DFT-r2SCAN run on Ta2Re4Mo (C2/m, No. 12) finished: E_form = -0.14 eV/atom
rSCAN run on Rh3Zn2As (P-3m1, No. 164) (remark: doubtful: it includes the strain energy of another functional's geometry) finished: E_form = -0.45 eV/atom
rVV10 run on C3H9ClSn (P21/m), at 2 GPa (remark: doubtful) finished: hole conductivity effective mass (directional harmonic mean) = 2.136 m_0
DFT-r2SCAN run on InAlSbAs (Pmm2, No. 25) finished: ρ = 4.894 g/cm^3, mean NN distance = 2.610 angstrom, unit-cell parameter a = 4.324 angstrom, length of lattice vector b = 4.340 angstrom, c = 18.36 angstrom, average distance from the Al site to its 4 nearest neighbors = 2.588 angstrom
DFT-r2SCAN run on LaY2RhPd2Al3 (Amm2, No. 38), uniaxial strain ε = -1.5% along [001] finished: longest La bond length in the first coordination shell = 3.362 angstrom
MVS run on TiZr2S5Se (Cm, No. 8) finished: lowest photon energy hν with α ≥ 10 μm⁻¹ = 1.512 eV, reflectance R at λ = 589 nm = 37.90 %, n at 589 nm = 3.656, optical constant k at λ = 589 nm = 1.368, n at 193 nm = 2.046, optical constant k at λ = 193 nm = 1.731
DFT-r2SCAN run on TaCoNi2 (P4/mmm) finished: D(E) averaged from about 0.2 eV below to about 0.2 eV above E_F = 0.185 states/eV per atom, Fermi velocity averaged over the Fermi surface = 3.519 10⁵ m/s, arithmetic mean of the Voigt and Reuss shear moduli = 126.1 GPa, E_Hill = 324.2 GPa, elastic stiffness constant C11 = 373.3 GPa, elastic stiffness constant C12 = 203.7 GPa
DFT-PBEsol run on CsNaTlPO4 (I-4, No. 82) finished: E_form = -1.94 eV/atom